crystal	case	functional	remark	energy of the transition state relative to the gas-phase reactant [eV]
transfer of one hydrogen atom from NH3* to the surface, leaving NH2*, on Mo(321) initially covered with 2.4 Cp rings/nm²	1.67 nm² cell	rev-vdW-DF2	this method missed its lab check on clean surfaces' barriers; the layer has a lower arrangement that the search missed; any barrier to entering the layer is left out	-0.01
the reaction Si2H6* → SiH3SiH2* + H* on Ru(0001) precovered with 11.8 F per nm²	1.02 nm² cell	r²SCAN+rVV10//rev-vdW-DF2	the same calculation in rev-vdW-DF2 missed its lab check on clean surfaces' barriers; the barrier may be too high, as the path starts above the reactants' lowest state; any barrier to entering the layer is left out; an earlier saddle may be higher	-0.96
the reaction Ir(EtCp)(cod)* → Ir(cod)* + (EtCp)* on Ir(211) precovered with 7.7 NH per nm²	1.82 nm² cell, cod: 1,5-cyclooctadiene	optB88-vdW//rev-vdW-DF2	the same calculation in rev-vdW-DF2 missed its lab check on clean surfaces' barriers; the saddle has no imaginary mode on a rigid slab; any barrier to entering the layer is left out; DFT didn't follow the whole path	-0.20
reaction Rh(C2H4)2(acac)* → Rh(C2H4)(acac)* + C2H4* on Rh(111) precovered with 10.2 O per nm²	1.57 nm² cell, acac: acetylacetonate	rev-vdW-DF2	this method missed its lab check on clean surfaces' barriers; any barrier to entering the layer is left out	-0.42